HISS run on Mn3Pt5 (P2/m), +1% biaxial strain in the (001) plane finished: electronic density of states near the Fermi level (within about 0.4 eV) = 0.331 states/eV per atom, largest atomic spin magnetic moment = 4.419 μB
mBEEF run on Ta4MoSi3 (I4/mcm) finished: electronic density of states near the Fermi level (within about 0.4 eV) = 0.536 states/eV per atom
HSE06+D3(BJ) run on Zr4S2Se5Te (P3m1), -1% biaxial strain in the (0001) plane finished: electronic density of states near the Fermi level (within about 0.4 eV) = 0.151 states/eV per atom
DFT (PBEsol) run on TaSn2 (Fddd) finished: electronic density of states near the Fermi level (within about 0.4 eV) = 0.506 states/eV per atom, Voigt–Reuss–Hill shear modulus = 56.93 GPa, isotropic Young's modulus in the Voigt–Reuss–Hill (VRH) scheme = 146.6 GPa, polycrystalline Poisson's ratio ν (Hill average) = 0.287, aggregate compressional wave velocity V_P = 4.244 km s⁻¹, transverse acoustic velocity v_T in polycrystalline form = 2.318 km s⁻¹
r2SCAN meta-GGA run on Rh8W3Mo (Pm) finished: electronic density of states near the Fermi level (within about 0.4 eV) = 0.712 states/eV per atom, ΔE relative to the Cm configuration = -0.096 meV/atom
DFT (PBEsol) run on ZnNiPt2 (Pmmm), spins alternating (001) planes finished: electronic density of states near the Fermi level (within about 0.4 eV) = 1.081 states/eV per atom, largest atomic spin magnetic moment = 0.624 μB, relative energy E_rel (FM-initialized state taken as zero) = 8.51 meV per Ni atom
PBEsol+D3(BJ) run on PdScSb2 (P4/nmm) finished: electronic density of states near the Fermi level (within about 0.4 eV) = 0.575 states/eV per atom, highest Γ-point phonon frequency of the simulation cell = 202.2 cm-1
r2SCAN+SOC run on NbW2Al (I4/mmm) finished: electronic density of states near the Fermi level (within about 0.4 eV) = 0.846 states/eV per atom
optB88-vdW run on W5Te8 (C2/m), +0.75% uniaxial strain along [001] finished: electronic density of states near the Fermi level (within about 0.4 eV) = 0.592 states/eV per atom
r2SCAN meta-GGA run on Pd6TeSe7 (Cm) finished: electronic density of states near the Fermi level (within about 0.4 eV) = 0.390 states/eV per atom
HSE06 hybrid DFT run on Al4NiTi (I212121) finished: electronic density of states near the Fermi level (within about 0.4 eV) = 0.368 states/eV per atom
OFR2 run on AgY2Mg (I-4m2) finished: electronic density of states near the Fermi level (within about 0.4 eV) = 0.965 states/eV per atom
WC run on Zr2Si (Pnma) finished: electronic density of states near the Fermi level (within about 0.4 eV) = 0.998 states/eV per atom
DFT (PBEsol) run on SnCdPb2Te4 (P-1) (remark: doubtful) finished: electronic density of states near the Fermi level (within about 0.4 eV) = 0.195 states/eV per atom
DFT (PBEsol) run on WAlO4 (Immm), at 10 GPa (remark: doubtful: the cells may differ in a second way, such as a distortion that only some of them made, so their differences needn't come from the stated change) finished: electronic density of states near the Fermi level (within about 0.4 eV) = 0.500 states/eV per atom
r2SCAN meta-GGA run on Ni6CoFe (Cmcm) finished: electronic density of states near the Fermi level (within about 0.4 eV) = 0.856 states/eV per atom, spin polarisation in the vicinity of the Fermi level = -69.04 %, largest atomic spin magnetic moment = 3.190 μB
r2SCAN meta-GGA run on Mo6WTa5 (Immm) finished: electronic density of states near the Fermi level (within about 0.4 eV) = 0.601 states/eV per atom, Voigt–Reuss–Hill shear modulus = 97.95 GPa, isotropic Young's modulus in the Voigt–Reuss–Hill (VRH) scheme = 260.0 GPa, polycrystalline Poisson's ratio ν (Hill average) = 0.327, aggregate compressional wave velocity V_P = 5.222 km s⁻¹, transverse acoustic velocity v_T in polycrystalline form = 2.647 km s⁻¹
DFT-LDA run on CoOF (P41212) (remark: not the ground state) finished: electronic density of states near the Fermi level (within about 0.4 eV) = 0.830 states/eV per atom, spin polarisation in the vicinity of the Fermi level = -26.12 %, largest atomic spin magnetic moment = 1.553 μB
MS-B86bl run on Zr3O (P-31c), on the lattice of Ti3O finished: electronic density of states near the Fermi level (within about 0.4 eV) = 0.453 states/eV per atom
SCAN+rVV10 run on CrCa2P3 (P-1), -3% biaxial strain in the (001) plane finished: electronic density of states near the Fermi level (within about 0.4 eV) = 0.400 states/eV per atom
HSE06 hybrid DFT run on Mo4TaS6Se4 (P3m1) finished: electronic density of states near the Fermi level (within about 0.4 eV) = 0.333 states/eV per atom
TM run on PtPdFeMg (Pmma), Pmma order with 100% unlike pairs finished: electronic density of states near the Fermi level (within about 0.4 eV) = 0.570 states/eV per atom, spin polarisation in the vicinity of the Fermi level = -54.11 %, largest atomic spin magnetic moment = 3.125 μB
DFT (PBEsol) run on Ru11Si5 (Pm-3m), on the lattice of Fe11Si5 finished: electronic density of states near the Fermi level (within about 0.4 eV) = 0.712 states/eV per atom
r2SCAN+D3(BJ) run on Mo3TaSe8 (P-6m2), +1.6% biaxial strain in the (0001) plane finished: electronic density of states near the Fermi level (within about 0.4 eV) = 0.193 states/eV per atom, strain-induced change in total energy = 7.082 meV/atom, direction-averaged in-plane stress σ_ip (positive for tension) = 3.437 GPa